Zr2Cu2Ga3 [P21/m], neutral Cu-on-Ga antisite (3-fold site), 28-atom cell, from the pure elements | optB88-vdW (remark: doubtful: it includes the strain energy of another functional's geometry) | formation energy: 1.06 eV
PuRh3 [Pm-3m], nickel atom occupying a rhodium lattice site, substituted fraction x = 1/24 | GGA-PBEsol (remark: doubtful: the cells may be in different spin or electronic states, so their differences needn't come from the stated change) | substitution energy: -8.02 eV